Computed values

Calculations on Hf3Zr3PtSb2 [P-62m] (+2% biaxial strain in the (0001) plane, other dimensions held) with DFT (PBEsol) yield a DOS near E_F (about ±0.2 eV) of 0.571 states/eV per atom, an E(ε) − E(0) of 16.41 meV per atom and a ⟨σ_∥⟩ (tension positive) of 5.950 GPa.
Calculations on ZrPtS₄ [P2/m] with optB88-vdW yield an electron band mass of 0.44 m_e.
Calculations on Zr₃Nb₃Ir₂ [Pmm2] with HISS yield a calculated bandgap energy of 0.0 eV.
With DFT (r2SCAN), we obtain for SnMoS₄ [I4₁md] an E_f of -0.4 eV atom⁻¹.